First-principles data

We ran r2SCAN+rVV10 on a single Sn adatom on Si(100)-(2×1):Cl (1 Cl per Si dimer atom) (remark: may depend on the cell and k-mesh) and found that its d_min(adatom–Cl) at the saddle point of the lowest-energy hopping path is 2.65 Å, its elevation above the unadsorbed surface's outermost atom at the activated state of the easiest hop is 1.78 Å, its Bader charge at the saddle point for the most favorable hop is 0.70 e and its absolute Hirshfeld spin moment of the adatom at the saddle point of the easiest hop is 0.87 Bohr magnetons.
When the band of the rock of CH3 bonded to N (mixed with the antisymmetric N-C stretch of CH3 bonded to N; the 3rd highest in wavenumber of 3 such; one mode per cell) at the reacting site after the step SiMe3(NMe2) → SiMe3* + NMe2* on adsorbate-free (-111) face of monoclinic-phase ZrO2 (simulation cell of 1.3 nm²) is calculated with r2SCAN+rVV10 (remark: the product may have lower forms), the proportion of the band due to the named motion is 44 %.